Simulation summary

Formula & Symmetry & Case & Theory & WF [eV] & measured \\
\hline
tungsten mononitride (WN) & #186 & (101̄0) face, 5.0 Å film & PW91 & 4.94 & WN (phase not stated): work function = 5 eV \\
Zr₂N & #136 & (001) face, 8.2 Å film & r2SCAN meta-GGA & 3.00 & - \\
indium metal (In) & - & (111)-oriented film, about 9 Å thick & DFT (PBEsol) & 3.93 & - \\
B2 CoFe & Pm-3m & (110) surface, 10.0 Å film & DFT (PBE) & 4.88 & - \\
HfSnS₄ & - & Cl(S) defect (next to 2 Hf and 1 Sn) in a sheet, 6.25% Cl & DFT (PBEsol) & 5.60 & - \\
VSiC₂ & #156 & (112̄0) face, 6.2 Å film & DFT-LDA & 4.63 & - \\
manganese aluminium boride MAB phase & - & (100) face, 7.2 Å film & DFT (PBEsol) & 4.61 & - \\
Sb₃In₂ & #164 & (101̄1) face, 14.3 Å film & AM05 & 4.09 & - \\